formula & functional & remark & longitudinal wave speed cL in a polycrystal [km/s] & speed of sound (shear waves, polycrystal) [km/s] & ΘD (elastic) [K] & lab value \\
\hline
face-centered cubic Cu & DFT (LDA) & doubtful & 5.422 & 2.599 & 392.9 & longitudinal speed of sound = 4700 m/s (mean value), transverse speed of sound = 2.27 km/s (approximate), Debye temperature = 345 K (calorimetric) \\